First-principles data

With r2SCAN, we obtain for Ru2V2Y [I4/mmm] a colour CIELAB (L*) of 76, a colour CIELAB (a*) of 1, a colour CIELAB (b*) of -3 and a colour CIELAB (C*) of 4.
With r2SCAN, we obtain for Y4MgAg2Au [R-3m] a colour CIELAB (L*) of 74, a colour CIELAB (a*) of 1, a colour CIELAB (b*) of 4 and a colour CIELAB (C*) of 4.
With r2SCAN, we obtain for Fe4HfV [F-43m] a colour CIELAB (L*) of 83, a colour CIELAB (a*) of -3, a colour CIELAB (b*) of 7 and a colour CIELAB (C*) of 8.
Calculations on CMg2OSc6 [Fm-3m] with r2SCAN yield a colour CIELAB (L*) of 73, a colour CIELAB (a*) of 3, a colour CIELAB (b*) of 2 and a colour CIELAB (C*) of 4.
Calculations on B2CIr2La [I4/mmm] with r2SCAN yield a colour CIELAB (L*) of 73, a colour CIELAB (a*) of 2, a colour CIELAB (b*) of -2 and a colour CIELAB (C*) of 3.
With r2SCAN, we obtain for Hf2CAs [P63/mmc] a colour CIELAB (L*) of 69, a colour CIELAB (a*) of 2, a colour CIELAB (b*) of 2 and a colour CIELAB (C*) of 3.
Calculations on Au6CuPd5 [Immm] with r2SCAN yield a colour CIELAB (L*) of 80, a colour CIELAB (a*) of 2, a colour CIELAB (b*) of 4 and a colour CIELAB (C*) of 5.
Calculations on Hf2InN [P6_3/mmc] with r2SCAN yield a colour CIELAB (L*) of 78, a colour CIELAB (a*) of -3, a colour CIELAB (b*) of -3 and a colour CIELAB (C*) of 4.
Calculations on TiNi9Zn2 [P4/mmm] with r2SCAN yield a colour CIELAB (L*) of 85, a colour CIELAB (a*) of 2, a colour CIELAB (b*) of 5 and a colour CIELAB (C*) of 5.
Calculations on La3Mn4O12Sr [Im-3m] with r2SCAN+U yield a colour CIELAB (L*) of 47, a colour CIELAB (a*) of 7, a colour CIELAB (b*) of 34 and a colour CIELAB (C*) of 35.
Calculations on Sr2Ag3AuSn4 [P-4m2] with r2SCAN yield a colour CIELAB (L*) of 71, a colour CIELAB (a*) of 12, a colour CIELAB (b*) of -4 and a colour CIELAB (C*) of 13.
With r2SCAN, we obtain for AlCo3Si5 [C2/c] a colour CIELAB (L*) of 65, a colour CIELAB (a*) of 13, a colour CIELAB (b*) of 2 and a colour CIELAB (C*) of 13.
Calculations on ordered SrCu2Sn1.5Ge0.5 [P-4m2] with r2SCAN yield a colour CIELAB (L*) of 76, a colour CIELAB (a*) of 11, a colour CIELAB (b*) of 15 and a colour CIELAB (C*) of 19.
Calculations on Mg3Sr2Zn2 [C2/m] with r2SCAN yield a colour CIELAB (L*) of 86, a colour CIELAB (a*) of 1, a colour CIELAB (b*) of 3 and a colour CIELAB (C*) of 3.
Calculations on CrZnAl2 [P4/mmm] with r2SCAN yield a colour CIELAB (L*) of 79, a colour CIELAB (a*) of -4, a colour CIELAB (b*) of 4 and a colour CIELAB (C*) of 6.
With r2SCAN, we obtain for Ca2Ga4IrNi3 [P-4m2] a colour CIELAB (L*) of 84, a colour CIELAB (a*) of 0.00, a colour CIELAB (b*) of 9 and a colour CIELAB (C*) of 9.
With r2SCAN, we obtain for Ga9Sc2Ti [P4/mmm] a colour CIELAB (L*) of 85, a colour CIELAB (a*) of -2, a colour CIELAB (b*) of 3 and a colour CIELAB (C*) of 3.
Calculations on La2MoN3 [Immm] with r2SCAN yield a colour CIELAB (L*) of 69, a colour CIELAB (a*) of 4, a colour CIELAB (b*) of 10 and a colour CIELAB (C*) of 11.
With r2SCAN, we obtain for AuBa2Sn [P4/mmm] a colour CIELAB (L*) of 78, a colour CIELAB (a*) of -1, a colour CIELAB (b*) of 6 and a colour CIELAB (C*) of 6.
With r2SCAN, we obtain for CuErIn [P-62m] a colour CIELAB (L*) of 78, a colour CIELAB (a*) of -1, a colour CIELAB (b*) of 4 and a colour CIELAB (C*) of 4.
With r2SCAN, we obtain for Cu2InTm2 [P4/mbm] a colour CIELAB (L*) of 77, a colour CIELAB (a*) of 7, a colour CIELAB (b*) of 6 and a colour CIELAB (C*) of 10.
With r2SCAN, we obtain for HfZrPd2Au2In2 [P-4m2] a colour CIELAB (L*) of 72, a colour CIELAB (a*) of 1, a colour CIELAB (b*) of 2 and a colour CIELAB (C*) of 2.
With r2SCAN, we obtain for Al2GeHf [I4/mmm] a colour CIELAB (L*) of 81, a colour CIELAB (a*) of -1, a colour CIELAB (b*) of -2 and a colour CIELAB (C*) of 2.
With r2SCAN, we obtain for In6Pd5 [Immm] a colour CIELAB (L*) of 77, a colour CIELAB (a*) of 1, a colour CIELAB (b*) of 4 and a colour CIELAB (C*) of 4.
With r2SCAN, we obtain for GaRh4Si3Y2 [P-4m2] a colour CIELAB (L*) of 75, a colour CIELAB (a*) of 5, a colour CIELAB (b*) of 1 and a colour CIELAB (C*) of 5.
Calculations on La2Pd5Ga5 [Pmmm] with r2SCAN yield a colour CIELAB (L*) of 77, a colour CIELAB (a*) of -2, a colour CIELAB (b*) of 7 and a colour CIELAB (C*) of 7.
With r2SCAN, we obtain for NbGa2Al [I-4m2] a colour CIELAB (L*) of 77, a colour CIELAB (a*) of 3, a colour CIELAB (b*) of -3 and a colour CIELAB (C*) of 4.
Calculations on Al4Ni3Pt [P4/mmm] with r2SCAN yield a colour CIELAB (L*) of 68, a colour CIELAB (a*) of 2, a colour CIELAB (b*) of -13 and a colour CIELAB (C*) of 13.
With r2SCAN, we obtain for CuNi2Pd3 [P4/mmm] a colour CIELAB (L*) of 85, a colour CIELAB (a*) of 1, a colour CIELAB (b*) of 5 and a colour CIELAB (C*) of 5.
Calculations on CuSe6Te2Tl3 [C2/m] with r2SCAN+rVV10 yield a colour CIELAB (L*) of 81, a colour CIELAB (a*) of 1, a colour CIELAB (b*) of -1 and a colour CIELAB (C*) of 2.
With r2SCAN, we obtain for GaPd8Sb2 [C2/m] a colour CIELAB (L*) of 80, a colour CIELAB (a*) of 0.00, a colour CIELAB (b*) of 7 and a colour CIELAB (C*) of 7.
Calculations on CaCuSi2 [P2_1/m] with r2SCAN yield a colour CIELAB (L*) of 73, a colour CIELAB (a*) of 0.00, a colour CIELAB (b*) of -2 and a colour CIELAB (C*) of 2.